When the fcc Ir(111)/F/fcc Ir(111) junction with 3.5 F atoms per nm² (bottom-up layer sequence, 0° between close-packed rows, leads aligned with one another) is calculated with PBEsol + spin-orbit coupling + Landauer transport (remark: the same calculation in r2SCAN missed its lab check on sharp joins of pure metals; an idealized interface), the specific resistance is 0.513 fΩ m², the mean electron reflection probability is 48.1 % and the Landauer conductance per area is 0.9388 ×10¹⁵ S/m².

When the asymmetric 27.8° grain boundary (2 -8 7)/(-10 4 1) (Σ13) in L12 Ni3Si is calculated with PBEsol + Landauer transport (remark: the same calculation in r2SCAN missed its lab check on pure metals' clean boundaries; may depend on the cell's size), the specific resistance is 8.62 fΩ m², the mean electron reflection probability (incident from the (2 -8 7) grain) is 71.6 %, the mean electron reflection probability (incident from the (-10 4 1) grain) is 70.5 % and the Landauer conductance per area is 0.08243 ×10¹⁵ S/m².

We ran r2SCAN + Landauer transport on the bcc W(110) / 3.5 F atoms per nm² / bcc W(110) junction (listed from the bottom up, close-packed rows parallel) (remark: this method missed its lab check on sharp joins of pure metals; an idealized interface) and found that its specific resistance is 0.707 fΩ m², its mean electron reflection probability is 36.2 % and its Landauer conductance per area is 0.5114 ×10¹⁵ S/m².

We ran LAK + Landauer transport on the (50-52) twin boundary in WC-type WC (remark: the same calculation in r2SCAN missed its lab check on pure metals' clean boundaries) and found that its specific resistance is 13.6 fΩ m², its mean electron reflection probability is 73.7 % and its Landauer conductance per area is 0.05423 ×10¹⁵ S/m².